Compound; Case; Method; Remark; Result
rearranged form of fluorinated β-Ga2O3(010), with terminal F and bridging F; recoil ejection of O from the surface, kick along the outward normal to the O atom, which has 4 O-Ga bonds to the surface and lies 3.01 Å below the highest atom, 1.37 nm² cell at 0 K; r²SCAN molecular dynamics; "not checked against measurements; it probably has to squeeze past another atom; from the kinematics of one elastic head-on hit from behind, so not a sputtering threshold"; "minimum He ion energy to give the threshold recoil 17.6 eV; minimum Ne ion energy to give the threshold recoil 11.4 eV; minimum Ar ion energy to give the threshold recoil 13.8 eV; minimum Kr ion energy to give the threshold recoil 21.0 eV; minimum Xe ion energy to give the threshold recoil 29.1 eV; minimum electron energy to give the threshold recoil 76.6 keV"
gas-phase formation of TiCl2I2 and HCl from TiCl3I and HI by protonolysis; -; ωB97X-D3(BJ); -; "activation entropy at 298 K and 1 bar (from separated reactants, singlet path) -141.8 J/(mol K); zero-point contribution to the activation enthalpy (from separated reactants, singlet path) -3.3 kJ/mol"